Computed values

At the scalar-relativistic r2SCAN level, a free pair of neutral lithium and potassium atoms (lowest electronic state identified) shows a highest occupied molecular orbital energy at a separation of 0.05 Å of -2.99 eV, a highest occupied molecular orbital energy at a separation of 0.07 Å of -2.91 eV, a highest occupied molecular orbital energy at a separation of 0.1 Å of -3.26 eV, a highest occupied molecular orbital energy at a separation of 0.125 Å of -3.35 eV, a highest occupied molecular orbital energy at a separation of 0.15 Å of -2.93 eV and a highest occupied molecular orbital energy at a separation of 0.2 Å of -2.99 eV.
According to scalar-relativistic r2SCAN, a free pair of neutral helium and palladium atoms (lowest electronic state identified) has a highest occupied molecular orbital energy at a separation of 0.07 Å of -5.51 eV, a highest occupied molecular orbital energy at a separation of 0.1 Å of -5.52 eV, a highest occupied molecular orbital energy at a separation of 0.125 Å of -5.55 eV, a highest occupied molecular orbital energy at a separation of 0.15 Å of -5.57 eV, a highest occupied molecular orbital energy at a separation of 0.2 Å of -5.60 eV and a highest occupied molecular orbital energy at a separation of 0.25 Å of -5.61 eV.
At the scalar-relativistic r2SCAN level, a free pair of neutral gold and thallium atoms (lowest electronic state identified) shows a highest occupied molecular orbital energy at a separation of 0.45 Å of -3.66 eV, a highest occupied molecular orbital energy at a separation of 0.5 Å of -4.57 eV, a highest occupied molecular orbital energy at a separation of 0.6 Å of -2.07 eV, a highest occupied molecular orbital energy at a separation of 0.7 Å of -3.09 eV, a highest occupied molecular orbital energy at a separation of 0.8 Å of -3.82 eV and a highest occupied molecular orbital energy at a separation of 0.9 Å of -5.13 eV.
According to scalar-relativistic r2SCAN, a free pair of neutral hydrogen and cobalt atoms (lowest electronic state identified) has a highest occupied molecular orbital energy at a separation of 0.25 Å of -3.20 eV, a highest occupied molecular orbital energy at a separation of 0.3 Å of -3.14 eV, a highest occupied molecular orbital energy at a separation of 0.35 Å of -3.11 eV, a highest occupied molecular orbital energy at a separation of 0.4 Å of -5.46 eV, a highest occupied molecular orbital energy at a separation of 0.45 Å of -5.51 eV and a highest occupied molecular orbital energy at a separation of 0.5 Å of -5.53 eV.
At the scalar-relativistic r2SCAN level, a free pair of neutral scandium and mercury atoms (lowest electronic state identified) shows a highest occupied molecular orbital energy at a separation of 0.3 Å of -4.16 eV, a highest occupied molecular orbital energy at a separation of 0.35 Å of -4.73 eV, a highest occupied molecular orbital energy at a separation of 0.4 Å of -2.78 eV, a highest occupied molecular orbital energy at a separation of 0.45 Å of -2.27 eV, a highest occupied molecular orbital energy at a separation of 0.5 Å of -3.13 eV and a highest occupied molecular orbital energy at a separation of 0.6 Å of -3.79 eV.
According to scalar-relativistic r2SCAN, a free pair of neutral antimony and iridium atoms (lowest electronic state identified) has a highest occupied molecular orbital energy at a separation of 1.5 Å of -4.93 eV, a highest occupied molecular orbital energy at a separation of 1.6 Å of -5.38 eV, a highest occupied molecular orbital energy at a separation of 1.8 Å of -4.98 eV, a highest occupied molecular orbital energy at a separation of 2 Å of -4.70 eV and a highest occupied molecular orbital energy at a separation of 2.2 Å of -4.59 eV.
According to scalar-relativistic r2SCAN, a free pair of neutral manganese and cobalt atoms (lowest electronic state identified) has a highest occupied molecular orbital energy at a separation of 0.6 Å of -4.54 eV, a highest occupied molecular orbital energy at a separation of 0.7 Å of -4.30 eV, a highest occupied molecular orbital energy at a separation of 0.8 Å of -4.42 eV, a highest occupied molecular orbital energy at a separation of 0.9 Å of -3.53 eV, a highest occupied molecular orbital energy at a separation of 1 Å of -3.60 eV and a highest occupied molecular orbital energy at a separation of 1.1 Å of -3.68 eV.
According to scalar-relativistic r2SCAN, an isolated pair of neutral Al and K atoms (lowest electronic state found) has a highest occupied molecular orbital energy at a separation of 1.5 Å of -3.20 eV, a highest occupied molecular orbital energy at a separation of 1.6 Å of -3.21 eV, a highest occupied molecular orbital energy at a separation of 1.8 Å of -3.13 eV, a highest occupied molecular orbital energy at a separation of 2 Å of -3.01 eV, a highest occupied molecular orbital energy at a separation of 2.2 Å of -2.89 eV and a highest occupied molecular orbital energy at a separation of 2.4 Å of -2.77 eV.
At the scalar-relativistic r2SCAN level, a free pair of neutral iron and lanthanum atoms (lowest electronic state identified) shows a highest occupied molecular orbital energy at a separation of 1.3 Å of -2.66 eV, a highest occupied molecular orbital energy at a separation of 1.4 Å of -2.69 eV, a highest occupied molecular orbital energy at a separation of 1.5 Å of -2.76 eV, a highest occupied molecular orbital energy at a separation of 1.6 Å of -2.88 eV, a highest occupied molecular orbital energy at a separation of 1.8 Å of -2.87 eV and a highest occupied molecular orbital energy at a separation of 2 Å of -3.42 eV.
According to scalar-relativistic r2SCAN, a free pair of neutral chlorine and bismuth atoms (lowest electronic state identified) has a highest occupied molecular orbital energy at a separation of 1.3 Å of -3.90 eV, a highest occupied molecular orbital energy at a separation of 1.4 Å of -3.97 eV, a highest occupied molecular orbital energy at a separation of 1.5 Å of -4.05 eV, a highest occupied molecular orbital energy at a separation of 1.6 Å of -4.16 eV, a highest occupied molecular orbital energy at a separation of 1.8 Å of -4.44 eV and a highest occupied molecular orbital energy at a separation of 2 Å of -4.78 eV.
At the scalar-relativistic r2SCAN level, a free pair of neutral carbon and indium atoms (lowest electronic state identified) shows a highest occupied molecular orbital energy at a separation of 0.45 Å of -5.77 eV, a highest occupied molecular orbital energy at a separation of 0.5 Å of -5.71 eV, a highest occupied molecular orbital energy at a separation of 0.6 Å of -5.56 eV, a highest occupied molecular orbital energy at a separation of 0.7 Å of -5.70 eV, a highest occupied molecular orbital energy at a separation of 0.8 Å of -5.89 eV and a highest occupied molecular orbital energy at a separation of 0.9 Å of -6.06 eV.
At the scalar-relativistic r2SCAN level, a free pair of neutral titanium and tantalum atoms (lowest electronic state identified) shows a highest occupied molecular orbital energy at a separation of 0.3 Å of -4.49 eV, a highest occupied molecular orbital energy at a separation of 0.35 Å of -5.23 eV, a highest occupied molecular orbital energy at a separation of 0.4 Å of -5.14 eV, a highest occupied molecular orbital energy at a separation of 0.45 Å of -5.03 eV, a highest occupied molecular orbital energy at a separation of 0.5 Å of -4.91 eV and a highest occupied molecular orbital energy at a separation of 0.6 Å of -4.62 eV.
According to scalar-relativistic r2SCAN, a free pair of neutral silicon and gold atoms (lowest electronic state identified) has a highest occupied molecular orbital energy at a separation of 0.25 Å of -4.12 eV, a highest occupied molecular orbital energy at a separation of 0.3 Å of -5.13 eV, a highest occupied molecular orbital energy at a separation of 0.35 Å of -5.36 eV, a highest occupied molecular orbital energy at a separation of 0.4 Å of -5.53 eV, a highest occupied molecular orbital energy at a separation of 0.45 Å of -5.91 eV and a highest occupied molecular orbital energy at a separation of 0.5 Å of -6.49 eV.
According to scalar-relativistic r2SCAN, a free pair of neutral phosphorus and silver atoms (lowest electronic state identified) has a highest occupied molecular orbital energy at a separation of 1.2 Å of -5.42 eV, a highest occupied molecular orbital energy at a separation of 1.3 Å of -5.56 eV, a highest occupied molecular orbital energy at a separation of 1.4 Å of -5.65 eV, a highest occupied molecular orbital energy at a separation of 1.5 Å of -5.71 eV, a highest occupied molecular orbital energy at a separation of 1.6 Å of -5.74 eV and a highest occupied molecular orbital energy at a separation of 1.8 Å of -5.72 eV.
According to scalar-relativistic r2SCAN, a free pair of neutral potassium and cadmium atoms (lowest electronic state identified) has a highest occupied molecular orbital energy at a separation of 3.25 Å of -2.54 eV and a highest occupied molecular orbital energy at a separation of 3.5 Å of -2.57 eV.
At the scalar-relativistic r2SCAN level, a free pair of neutral hydrogen and lanthanum atoms (lowest electronic state identified) shows a highest occupied molecular orbital energy at a separation of 0.6 Å of -3.20 eV, a highest occupied molecular orbital energy at a separation of 0.7 Å of -3.31 eV, a highest occupied molecular orbital energy at a separation of 0.8 Å of -3.45 eV, a highest occupied molecular orbital energy at a separation of 0.9 Å of -3.50 eV, a highest occupied molecular orbital energy at a separation of 1 Å of -3.53 eV and a highest occupied molecular orbital energy at a separation of 1.1 Å of -3.52 eV.
According to scalar-relativistic r2SCAN, a free pair of neutral silicon and bromine atoms (lowest electronic state identified) has a highest occupied molecular orbital energy at a separation of 0.5 Å of -2.54 eV, a highest occupied molecular orbital energy at a separation of 0.6 Å of -2.67 eV, a highest occupied molecular orbital energy at a separation of 0.7 Å of -2.51 eV, a highest occupied molecular orbital energy at a separation of 0.8 Å of -2.55 eV, a highest occupied molecular orbital energy at a separation of 0.9 Å of -2.49 eV and a highest occupied molecular orbital energy at a separation of 1 Å of -2.44 eV.
At the scalar-relativistic r2SCAN level, a free pair of neutral sulfur and arsenic atoms (lowest electronic state identified) shows a highest occupied molecular orbital energy at a separation of 1.1 Å of -2.58 eV, a highest occupied molecular orbital energy at a separation of 1.2 Å of -2.72 eV, a highest occupied molecular orbital energy at a separation of 1.3 Å of -2.92 eV, a highest occupied molecular orbital energy at a separation of 1.4 Å of -3.16 eV, a highest occupied molecular orbital energy at a separation of 1.5 Å of -3.43 eV and a highest occupied molecular orbital energy at a separation of 1.6 Å of -3.71 eV.
According to scalar-relativistic r2SCAN, a free pair of neutral vanadium and rhenium atoms (lowest electronic state identified) has a highest occupied molecular orbital energy at a separation of 0.3 Å of -5.30 eV, a highest occupied molecular orbital energy at a separation of 0.35 Å of -5.21 eV, a highest occupied molecular orbital energy at a separation of 0.4 Å of -5.45 eV, a highest occupied molecular orbital energy at a separation of 0.45 Å of -2.71 eV, a highest occupied molecular orbital energy at a separation of 0.5 Å of -3.03 eV and a highest occupied molecular orbital energy at a separation of 0.6 Å of -2.92 eV.
At the scalar-relativistic r2SCAN level, a free pair of neutral arsenic and hafnium atoms (lowest electronic state identified) shows a highest occupied molecular orbital energy at a separation of 1.4 Å of -4.17 eV, a highest occupied molecular orbital energy at a separation of 1.5 Å of -4.44 eV, a highest occupied molecular orbital energy at a separation of 1.6 Å of -4.58 eV, a highest occupied molecular orbital energy at a separation of 1.8 Å of -4.81 eV, a highest occupied molecular orbital energy at a separation of 2 Å of -4.84 eV and a highest occupied molecular orbital energy at a separation of 2.2 Å of -4.90 eV.
According to scalar-relativistic r2SCAN, a free pair of neutral arsenic and tin atoms (lowest electronic state identified) has a highest occupied molecular orbital energy at a separation of 0.7 Å of -2.36 eV, a highest occupied molecular orbital energy at a separation of 0.8 Å of -2.13 eV, a highest occupied molecular orbital energy at a separation of 0.9 Å of -2.36 eV, a highest occupied molecular orbital energy at a separation of 1 Å of -2.79 eV, a highest occupied molecular orbital energy at a separation of 1.1 Å of -3.28 eV and a highest occupied molecular orbital energy at a separation of 1.2 Å of -3.75 eV.
At the scalar-relativistic r2SCAN level, a free pair of neutral aluminum and gallium atoms (lowest electronic state identified) shows a highest occupied molecular orbital energy at a separation of 1.1 Å of -5.44 eV, a highest occupied molecular orbital energy at a separation of 1.2 Å of -5.48 eV, a highest occupied molecular orbital energy at a separation of 1.3 Å of -5.53 eV, a highest occupied molecular orbital energy at a separation of 1.4 Å of -5.58 eV, a highest occupied molecular orbital energy at a separation of 1.5 Å of -5.66 eV and a highest occupied molecular orbital energy at a separation of 1.6 Å of -5.60 eV.
According to scalar-relativistic r2SCAN, an isolated pair of neutral Cd and Re atoms (lowest electronic state found) has a highest occupied molecular orbital energy at a separation of 0.9 Å of -4.83 eV, a highest occupied molecular orbital energy at a separation of 1 Å of -5.01 eV, a highest occupied molecular orbital energy at a separation of 1.1 Å of -5.14 eV, a highest occupied molecular orbital energy at a separation of 1.2 Å of -5.10 eV, a highest occupied molecular orbital energy at a separation of 1.3 Å of -4.97 eV and a highest occupied molecular orbital energy at a separation of 1.4 Å of -4.41 eV.
According to scalar-relativistic r2SCAN, a free pair of neutral indium and gold atoms (lowest electronic state identified) has a highest occupied molecular orbital energy at a separation of 1.5 Å of -4.08 eV, a highest occupied molecular orbital energy at a separation of 1.6 Å of -4.36 eV, a highest occupied molecular orbital energy at a separation of 1.8 Å of -4.73 eV, a highest occupied molecular orbital energy at a separation of 2 Å of -5.00 eV, a highest occupied molecular orbital energy at a separation of 2.2 Å of -5.18 eV and a highest occupied molecular orbital energy at a separation of 2.4 Å of -5.29 eV.